r2SCAN predicts that interstitial P in Ti3Nb2B6 (space group Cmmm) (remark: with one B atom pushed out of its site) has a partial atomic volume of a single added P atom of 13.0 Å^3. r2SCAN gives a phosphorus interstitial defect (P_i) in Mo3Zn2N (space group #213) a partial atomic volume of a single added P atom of 24.1 Å^3 and a change in total magnetic moment of the cell on adding one P atom of 0.00 μ_B. r2SCAN gives a phosphorus interstitial defect (P_i) in HfNbC (space group #31) a partial atomic volume of a single added P atom of 10.7 Å^3 and a change in total magnetic moment of the cell on adding one P atom of 0.00 μ_B. r2SCAN predicts that a phosphorus interstitial defect (P_i) in CaGdO2 (space group #166) (remark: with one O atom pushed out of its site) has a partial atomic volume of a single added P atom of 41.0 Å^3. r2SCAN gives a phosphorus interstitial defect (P_i) in beta-Mg2SiO4 a partial atomic volume of a single added P atom of 32.3 Å^3 and a change in total magnetic moment of the cell on adding one P atom of 1 μ_B. r2SCAN predicts that interstitial P in LaNi5Ge3 (space group Cmcm) has a partial atomic volume of a single added P atom of 15.5 Å^3 and a change in total magnetic moment of the cell on adding one P atom of 0.00 μ_B. r2SCAN gives a phosphorus interstitial defect (P_i) in Ta2V3C4 (space group #12) (remark: with one C atom pushed out of its site) a partial atomic volume of a single added P atom of 14.9 Å^3. r2SCAN gives interstitial P in Ni4B3 (space group Pnma) (remark: with one B atom pushed out of its site) a partial atomic volume of a single added P atom of 16.5 Å^3. r²SCAN+rVV10 gives a phosphorus interstitial defect (P_i) in ordered Hg0.75Cd0.25Te (space group #215) a partial atomic volume of a single added P atom of 2.8 Å^3 and a change in total magnetic moment of the cell on adding one P atom of 0.99 μ_B. r2SCAN predicts that a phosphorus interstitial defect (P_i) in La3Ni2Cu3 (space group #63) (remark: with one Cu atom pushed out of its site) has a partial atomic volume of a single added P atom of 9.4 Å^3. r2SCAN predicts that a phosphorus interstitial defect (P_i) in Hf4Co2Cd5 (space group #10) (remark: with one Cd atom pushed out of its site) has a partial atomic volume of a single added P atom of 11.4 Å^3. r2SCAN gives a phosphorus interstitial defect (P_i) in Zr3Al3C (space group #227) (remark: with one C atom pushed out of its site) a partial atomic volume of a single added P atom of 16.7 Å^3.